Q: What does ωB97X-D3(BJ) give for the In(CH3)3 + SiH2Cl2 → In(SiHCl2)(CH3)2 + CH4 silylation transition state in the gas phase (singlet path)?
A: The imaginary frequency ν‡ (absolute value) is 1472 cm^-1, the internuclear distance R(In–H) of the additional bond between the two reactant fragments is 1.90 Å, the In-H MBO (additional reactant–reactant bond) is 0.16 and the sum of Hirshfeld charges on the atoms of the first reactant is 0.12 e.

Q: What does ωB97X-D3(BJ) give for the transition state of the gas-phase silylation NiCp2 + SiH4 → Ni(SiH3)Cp + CpH (triplet path)?
A: The imaginary frequency ν‡ (absolute value) is 1354 cm^-1, the internuclear distance R(Ni–H) of the additional bond between the two reactant fragments is 1.81 Å, the Ni-H MBO (additional reactant–reactant bond) is 0.22, the sum of Hirshfeld charges on the atoms of the first reactant is 0.10 e and the excess of spin-up over spin-down electrons on the first reactant's atoms is 1.90.

Task: estimate the ωB97X-D3(BJ) result for the transition state of the gas-phase ligand exchange MoO2F2 + SiH3N(CH3)2 → MoO2(N(CH3)2)F + SiH3F (singlet path).
Answer: imaginary frequency ν‡ (absolute value) 157 cm^-1 and sum of Hirshfeld charges on the atoms of the first reactant -0.10 e

Q: What does ωB97X-D3(BJ) give for the MoO2Br2 + SiH2Cl2 → MoO2(SiHCl2)Br + HBr silylation transition state in the gas phase (singlet path)?
A: The imaginary frequency ν‡ (absolute value) is 453 cm^-1, the internuclear distance R(Mo–H) of the additional bond between the two reactant fragments is 2.09 Å, the Mo-H MBO (additional reactant–reactant bond) is 0.16 and the sum of Hirshfeld charges on the atoms of the first reactant is -0.04 e.

Task: estimate the ωB97X-D3(BJ) result for the Si(OCH3)4 + Si2H6 → CH3OSi(OCH3)(SiH3)OCH3 + SiH3OCH3 silylation transition state in the gas phase (singlet path).
Answer: imaginary frequency ν‡ (absolute value) 150 cm^-1, r(Si–Si) for the extra bond between the two reactant fragments 2.90 Å, Mayer bond index of the additional Si–Si bond between the reactant fragments 0.15 and sum of Hirshfeld charges on the atoms of the first reactant 0.17 e

Task: estimate the ωB97X-D3(BJ) result for the transition state of the gas-phase insertion MoH2Cp2 + SiH2 → MoH(SiH3)Cp2 (singlet path).
Answer: imaginary frequency ν‡ (absolute value) 720 cm^-1 and sum of Hirshfeld charges on the atoms of the first reactant 0.35 e

Task: estimate the ωB97X-D3(BJ) result for the transition state of the gas-phase silylation TaI5 + SiH2Cl2 → Ta(SiHCl2)I4 + HI (singlet path).
Answer: imaginary frequency ν‡ (absolute value) 67 cm^-1, internuclear distance R(Ta–Cl) of the additional bond between the two reactant fragments 3.00 Å, Ta-Cl MBO (additional reactant–reactant bond) 0.24 and sum of Hirshfeld charges on the atoms of the first reactant 0.04 e

Q: What does ωB97X-D3(BJ) give for the TS for gas-phase protolytic ligand exchange between TaCl5 and (CH3)3CNH2 forming Ta((CH3)3CNH)Cl4 with release of HCl (singlet path)?
A: The imaginary frequency ν‡ (absolute value) is 328 cm^-1 and the sum of Hirshfeld charges on the atoms of the first reactant is -0.05 e.

Q: What does ωB97X-D3(BJ) give for the transition state of the gas-phase reaction MoOF4 + Si(NH2)(OSiH3)3 → Mo(OSi(OSiH3)3)(NH2)F4 (singlet path; second reactant: a molecular model of an amino group on oxide; surface modeled: silicon oxynitride)?
A: The imaginary frequency ν‡ (absolute value) is 285 cm^-1 and the sum of Hirshfeld charges on the atoms of the first reactant is -0.01 e.

Q: What does ωB97X-D3(BJ) give for the transition state of the gas-phase ligand exchange Co(acac)2 + BH3 → CoH(acac) + BH2OC(CH3)(CHC(CH3)(O)) (quartet path, step 2 of 2; acac: acetylacetonate)?
A: The imaginary frequency ν‡ (absolute value) is 57 cm^-1, the internuclear distance R(Co–B) of the additional bond between the two reactant fragments is 2.13 Å, the Co-B MBO (additional reactant–reactant bond) is 0.49, the internuclear distance R(Co–H) of the additional bond between the two reactant fragments is 1.73 Å, the Co-H MBO (additional reactant–reactant bond) is 0.38 and the sum of Hirshfeld charges on the atoms of the first reactant is 0.12 e.

Task: estimate the ωB97X-D3(BJ) result for the transition state of the gas-phase insertion Si(CH3)4 + SiH2 → CH3SiH2Si(CH3)2CH3 (singlet path).
Answer: imaginary frequency ν‡ (absolute value) 348 cm^-1 and sum of Hirshfeld charges on the atoms of the first reactant 0.10 e

Task: estimate the ωB97X-D3(BJ) result for the transition state of the gas-phase ligand exchange Ir(acac)(CO)2 + Al(CH3)3 → Ir(CH3)(CO)2 + Al(acac)(CH3)2 (singlet path; acac: acetylacetonate).
Answer: imaginary frequency ν‡ (absolute value) 123 cm^-1 and sum of Hirshfeld charges on the atoms of the first reactant 0.22 e

Q: What does ωB97X-D3(BJ) give for the transition state of the gas-phase abstraction AlCl3 + SiCl3 → AlCl2 + SiCl4 (doublet path)?
A: The imaginary frequency ν‡ (absolute value) is 135 cm^-1, the internuclear distance R(Al–Si) of the additional bond between the two reactant fragments is 2.95 Å, the Al-Si MBO (additional reactant–reactant bond) is 0.29, the sum of Hirshfeld charges on the atoms of the first reactant is -0.11 e and the excess of spin-up over spin-down electrons on the first reactant's atoms is 0.74.

Task: estimate the ωB97X-D3(BJ) result for the transition state of the gas-phase oxidative addition Ir(MeCp) + NH3 → IrH(MeCp)(NH2) (singlet path).
Answer: imaginary frequency ν‡ (absolute value) 1272 cm^-1 and sum of Hirshfeld charges on the atoms of the first reactant -0.06 e

Task: estimate the ωB97X-D3(BJ) result for the transition state of the gas-phase ligand exchange VOCl3 + Zn(C2H5)2 → VO(C2H5)Cl2 + Zn(C2H5)Cl (singlet path).
Answer: imaginary frequency ν‡ (absolute value) 109 cm^-1, internuclear distance R(V–Zn) of the additional bond between the two reactant fragments 2.93 Å, V-Zn MBO (additional reactant–reactant bond) 0.13 and sum of Hirshfeld charges on the atoms of the first reactant -0.04 e

Q: What does ωB97X-D3(BJ) give for the transition state of the gas-phase reaction CoCp(CO) + Si(NH2)4 → CoH(NHSi(NH2)3)Cp(CO) (triplet path; second reactant: a molecular model of an amino group; surface modeled: silicon nitride)?
A: The imaginary frequency ν‡ (absolute value) is 703 cm^-1, the sum of Hirshfeld charges on the atoms of the first reactant is 0.10 e and the excess of spin-up over spin-down electrons on the first reactant's atoms is 1.97.